Within DFT-LDA, a neutral Br-on-P antisite in Zn2PBr in I-42d (32-atom cell, from the pure elements) (remark: doubtful: it includes the strain energy of another functional's geometry) is found to have a formation energy of 1.8 eV.

Within mBEEF, Cs₂OsCl₄Br₂ in I4/mmm is found to have a density of states within about 0.4 eV of the Fermi level of 0.390 states/eV per atom, a spin polarisation near the Fermi level of -97.92 % and a largest spin moment on one atom of 1.493 μB.